First-principles data

tetragonal TiMoRh$_{3}$Co$_{3}$ (P4mm, no. 99), under biaxial strain of -0.8% in the (001) plane by DFT-PBEsol → calculated bandgap 0.00 eV
L10 PtNi (P4/mmm, no. 123), at a pressure of 16 GPa by DFT-PBEsol → calculated bandgap 0.00 eV [experiment: Pt0.5Ni0.5 (alloy, disordered fcc, Fm-3m) at ambient pressure: band gap 0 eV (a metal, no gap)]
beta-Ge$_{3}$N$_{4}$ (P6$_{3}$/m, no. 176), +3% uniaxial deformation along [0001], cell otherwise fixed by DFT-PBE → calculated bandgap 1.25 eV
hexagonal NaO (P$\bar{6}$2m, no. 189), under biaxial strain of -0.8% in the (11$\bar{2}$0) plane by DFT (LDA) → calculated bandgap 1.84 eV
tetragonal Sr$_{2}$AgInO$_{4}$ (P4/mmm, no. 123) by DFT-PBE → calculated bandgap 1.12 eV
trigonal CaMg$_{2}$Sb$_{2}$ (P$\bar{3}$m1, no. 164) by DFT-PBE → calculated bandgap 0.80 eV
ordered HfSe$_{1.5}$S$_{1.5}$, atomically thin sheet by r²SCANh → calculated bandgap 1.10 eV
tetragonal NiPdGe (P4/nmm, no. 129), cell parameters taken from IrPdGe by DFT-PBEsol → calculated bandgap 0.00 eV
wurtzite BP (P6$_{3}$mc, no. 186) by DFT-HSE06 → calculated bandgap 1.75 eV [experiment: BP (phase not stated): band gap 2.1 eV (indirect, approximate)]
YTaSe2Te2 (P-6m2) by optB88-vdW → calculated bandgap 0.00 eV
monoclinic In$_{2}$GaAlN$_{4}$ (Cm, no. 8), +2.25% uniaxial deformation along [100], cell otherwise fixed by BLYP → calculated bandgap 0.74 eV
α-MgCl$_{2}$ by DFT (LDA) → calculated bandgap 5.19 eV [experiment: band gap 9.2 eV]
tetragonal Ca$_{2}$TiSiO$_{6}$ (P4/mmm, no. 123), uniaxial strain ∥ [110]: -0.5% by RPBE → calculated bandgap 1.89 eV
cubic NiCu (Pm$\bar{3}$m, no. 221) by BLYP → calculated bandgap 0.00 eV
Sr2TaSnO6 (P4/mmm) by DFT-PBE → calculated bandgap 0.00 eV
tetragonal LuFe$_{2}$B$_{2}$ (I4/mmm, no. 139) by DFT-PBEsol → calculated bandgap 0.00 eV